transition-state theory on rev-vdW-DF2//r²SCAN+rVV10 predicts that (1,3-cyclohexadiene)(p-cymene)ruthenium adsorbed on a full inhibitor layer of bis(dimethylamino)dimethylsilane (bound by SiMe2(NMe2)2 + H* → SiC4H12N* + C2H7N; 0.7 per nm²) on methylated amorphous SiO2 (a model of SiOCH), with 2.8 Si-CH3 and 1.4 OH per nm² (1.45 nm² cell) (remark: not checked against measurements; one patch of a glass that a learned potential made; the slab may have a lower form; with estimated vibrations) has an activation energy for molecular desorption from the Arrhenius equation at 250 °C of 0.65 eV, a common logarithm of k_des in s⁻¹ for the molecularly adsorbed species leaving intact at 150 °C of 11.1 and a common logarithm of k_des in s⁻¹ for the molecularly adsorbed species leaving intact at 250 °C of 12.6.
r²SCAN on r²SCAN+rVV10 geometries gives a surface Rh atom (bonded to 9 Rh, and to F of the adsorbate; 0.1 Å above the adsorbate-free surface's top heavy atom; one of 4 alike) beside intact adsorbed MoF6 on bare Rh(111) (coverage 1.01 per nm²) a ground-state Bader charge of Rh of 0.15 e, an atoms-in-molecules (AIM) charge on Rh with the core vacancy present and its charge counted of 0.01 e and a spread of initial-state Rh 3d5/2 binding-energy shifts over like sites (maximum minus minimum) of 0.17 eV.
PBE0-D3(BJ) predicts that the gas-phase reaction Zn(nBu)Cl → ZnCl + nBu has a Zn-C bond length to the leaving ligand in the reactant of 1.927 Å, a total Wiberg-Mayer bond order to the leaving ligand of 0.65, a k_rel (relaxed force constant) of the bond undergoing dissociation of 225 N/m, a sum of Bader atomic charges over the leaving ligand in the reactant of -0.29 e and an electronic dissociation energy to frozen fragments of 327 kJ mol⁻¹.
PBE0-D3(BJ)//ωB97X-D3(BJ) predicts that the gas-phase dissociative ionization e⁻ + ReCl3 → ReCl2 + Cl⁺ + 2 e⁻ (remark: not checked against measurements) has a reaction threshold energy from thermochemistry at 0 K of 16.30 eV.